rev-vdW-DF2 gives Cu at the coincidence interface of Rh(111) with two sheets of graphene (one solute atom per 0.81 nm², matched at 13:16 surface cells, rotated by 13.9°, graphene strained by -1.6% and -1.6%) (remark: not checked against measurements; an idealized interface, with no sites tried inside the graphene) a segregation energy from a substitutional site in bulk Rh (negative if bound) (most stable site) of -0.40 eV.
r²SCAN predicts that Zn at the Rh/α-Al2O3 coincidence phase boundary, (111) plane of Rh against the Al-terminated (0001) plane of α-Al2O3 (on the most loosely packed Rh site, 0.75 nm²/solute, 3:1 matched surface cells, rotated 30°, Al2O3 strained by -2.2%/-2.2%) (remark: not checked against measurements; an idealized interface, with no sites tried inside the Al2O3; the cell's two interfaces act on each other across the thin layer; the host has moments that may be an artifact) has a segregation energy from a substitutional site in bulk Rh (negative if bound) of -0.19 eV.
r²SCAN predicts that Rh(Ge) Σ11 (113)/[1-10] symmetric tilt grain boundary, fcc Rh host with Ge at the boundary (substitutional at the most compressed Rh site, one solute per 0.84 nm²) (remark: this method missed its lab check) has a segregation energy from a substitutional site in bulk Rh (negative if bound) of 0.00 eV.